First-principles data

Formula  Space group  System  Functional  Remark  p contribution to the site's PAW-sphere spin magnetisation [electrons]
m-HfO₂  -  Mg incorporated on the Hf sublattice neighboring N incorporated on the O sublattice, charge +2, spin 1/2, on the O site with 3 Hf at a mean 2.08 Å, about C1 symmetry, nucleus: O with 1 N at 1.31 Å and 2 Hf at 2.15 to 2.44 Å, 1.31 Å from the atom with the most spin  hybrid DFT (HSE06)  -  0.158
alpha-Al₂O₃  R-3c  As incorporated on the Al sublattice, charge +1, spin 1/2, about C3 symmetry, nucleus: O with 4 Al at 1.86 to 1.98 Å, 4.17 Å from the atom with the most spin, mean of 3 alike  hybrid DFT (HSE06)  this charge is never the stable one  0.005
monoclinic O₂Zr  P2₁/c  O self-interstitial, charge +1, spin 1/2, about C1 symmetry, nucleus: O with 1 O at 1.36 Å and 3 Zr at 2.20 to 2.38 Å, 1.36 Å from the atom with the most spin  hybrid DFT (HSE06)  this charge is never the stable one  0.143
alpha-quartz O₂Si  P3₂21  Y incorporated on the Si sublattice, charge 0, spin 1/2, about C1 symmetry, nucleus: O with 2 Si at 1.60 to 1.61 Å, 2.6 Å from the atom with the most spin  hybrid DFT (HSE06)  -  0.042
OZn  -  C incorporated on the O sublattice, charge -1, spin 1/2, about C1 symmetry, nucleus: O with 4 Zn at 1.96 to 2.04 Å, 3.19 Å from the atom with the most spin  hybrid DFT (HSE06)  -  0.029
β-Si3N4  P63/m  Ti on Si's site next to a vacancy of N, charge 0, spin 1/2, on the N site with 3 Si at a mean 1.73 Å, about Cs symmetry, nucleus: N with 3 Si at 1.76 to 1.77 Å and 1 Ti at 2.75 Å, 2.75 Å from the atom with the most spin  hybrid DFT (HSE06)  -  0.026
sinoite (N₂OSi₂)  -  O-on-N antisite defect neighboring a missing N atom, charge +1, spin 1/2, about C1 symmetry, nucleus: O with 2 Si at 1.62 to 1.65 Å, 3.94 Å from the atom with the most spin  hybrid DFT (HSE06)  this charge is never the stable one  0.012
rutile (O₂Ti)  -  Al incorporated on the Ti sublattice neighboring a missing O atom, charge 0, spin 1/2, about C1 symmetry, nucleus: O with 1 Al at 1.76 Å and 2 Ti at 1.84 to 2.01 Å, 2.01 Å from the atom with the most spin  hybrid DFT (HSE06)  -  -0.003
β-Ga₂O₃  C2/m  missing Ga atom, charge +2, spin 3/2, on the Ga site with 4 O at a mean 1.84 Å, about C1 symmetry, nucleus: O with 1 O at 1.31 Å and 2 Ga at 2.01 to 2.22 Å, 5.48 Å from the atom with the most spin  hybrid DFT (HSE06)  a lower, rearranged state exists; the state is in doubt; the ground state is unsure  0.284
GaInO₄Zn  P2/m  Ag incorporated on the Ga sublattice, Ga and Zn ordered in rows, charge -1, spin 1/2, about Cs symmetry, nucleus: O with 1 Ag at 2.09 Å and 3 In at 2.16 to 2.19 Å, 2.09 Å from the atom with the most spin  hybrid DFT (HSE06)  -  0.101
GaN  -  Al incorporated on the Ga sublattice neighboring a missing Ga atom, charge 0, spin 3/2, about Cs symmetry, nucleus: N with 1 Al at 1.87 Å and 2 Ga at 1.92 Å, 3.51 Å from the atom with the most spin  hybrid DFT (HSE06)  -  0.399
HfO₄Zr  Pc  La incorporated on the Zr sublattice, polar orthorhombic phase, Hf and Zr in alternate (001) planes, charge 0, spin 1/2, about C1 symmetry, nucleus: O with 1 O at 2.08 Å, 2 Hf at 2.19 to 2.34 Å and 2 Zr at 2.21 to 2.27 Å, 2.08 Å from the atom with the most spin  hybrid DFT (HSE06)  a lower, rearranged state exists  0.343
quartz-type GeO₂  -  H interstitial, charge 0, spin 1/2, about C1 symmetry, nucleus: O with 1 H at 0.98 Å and 1 Ge at 1.78 Å, 2.24 Å from the atom with the most spin  hybrid DFT (HSE06)  this charge is never the stable one  0.061
AlN  -  C interstitial, charge +3, spin 1/2, about C3v symmetry, nucleus: N with 4 Al at 1.85 to 1.92 Å, 4.54 Å from the atom with the most spin, mean of 3 alike  hybrid DFT (HSE06)  this charge is never the stable one; a lower, rearranged state exists  0.005